Calculated properties

WC-type molybdenum mononitride(11-20) surface [P-6m2] (7.1 Å film) was studied in PBEsol, where its mean distance to the nearest neighbour equals 2.102 Å, its distance between the film's outermost nuclei equals 5.559 Å and its shortest distance between two atoms equals 2.054 Å.

The (001) surface of RhSn [P213] (7.6 Å film) was studied in LDA, where its mean distance to the nearest neighbour equals 2.611 Å, its distance between the film's outermost nuclei equals 6.017 Å and its shortest distance between two atoms equals 2.583 Å.

monoclinic InTlP2S7 [C2] was studied in HSE03 (remark: doubtful: the step to a band edge, which was taken from another method's bands, may not hold here), where its calculated widest gap near the Fermi level equals 2.568 eV and its calculated gap between filled and empty levels equals 2.568 eV.

orthorhombic CoFeMn(1 0 0) surface [Fmm2] (6.8 Å film) was studied in PBE, where its work function equals 3.3 eV.

Within revPBE, the neutral V(As) defect (next to 1 Ga and 3 In) in trigonal GaIn2As2Sb [P3m1] (24-atom cell) is found to have a density of states within about 0.4 eV of the Fermi level of 0.186 states/eV per atom.

Within PBEsol, β-strontium disilicide(1 0 0) surface (8.8 Å film) is found to have a surface energy of 0.9 J/m2.

tetragonal VTaC2(1 1 0) surface [P4/mmm] (6.5 Å film) was studied in PBE, where its density of states within about 0.2 eV of the Fermi level equals 0.657 states/eV per atom.

The Ag(Ir) defect in monoclinic IrTi3Si4 [Pm] (1 in 4) was studied in LDA, where its density of states within about 0.4 eV of the Fermi level equals 0.553 states/eV per atom.